First-principles data

1. Co2BiCsBr8 (R-3): r²SCAN+U+rVV10 largest spin moment within a sphere 2.57 μB
2. ScFe4B4 (P42/n): r²SCAN largest spin moment within a sphere 1.61 μB, best other order less best altermagnet -78 meV per magnetic atom
3. NiCaF4 (C2/c): r²SCAN+U largest spin moment within a sphere 1.74 μB
4. Ag6CuF12 (P-1): r²SCAN+U largest spin moment within a sphere 0.82 μB
5. VLi4Br6F (Cm): r²SCAN+U+rVV10 largest spin moment within a sphere 1.84 μB
6. AlV11 (Immm): r²SCAN largest spin moment within a sphere 1.22 μB
7. NpRhKS3 (Cmcm): r²SCAN largest spin moment within a sphere 3.07 μB
8. MnCa3N3 (Cmcm): r²SCAN largest spin moment within a sphere 1.56 μB